Calculations on Ca$_2$SnSe$_3$ [P$\bar{3}$m1] with MACE-MPA-0 (machine-learned potential) yield a compression modulus of 48 GPa. With MACE-MPA-0 (machine-learned potential), we obtain for CuInAg [P2$_1$/m] a compression modulus of 77 GPa. Calculations on WCoAl$_5$ [P4/mmm] with PBEsol yield a compression modulus of 143 GPa. With PBEsol, we obtain for LaScPt$_2$Zn [I$\bar{4}$m2] a compression modulus of 112 GPa. Calculations on TiAg5 [P-62m] with PBEsol yield a compression modulus of 126 GPa. With PBEsol, we obtain for ordered W$_{0.25}$Mo$_{0.75}$N [Pmm2] a compression modulus of 381 GPa. With SG4, we obtain for HfGaAl2 [P4/mmm] a compression modulus of 109 GPa. With MACE-MPA-0 (machine-learned potential), we obtain for KNaTl$_2$Cl$_4$ [P2/m] a compression modulus of 19 GPa.